{"compound": "SnTe", "space_group": "Pnma", "method": "MS2", "remark": "doubtful: it includes the strain energy of another functional's geometry", "energy relative to the NiAs-type phase [meV per atom]": -35.47}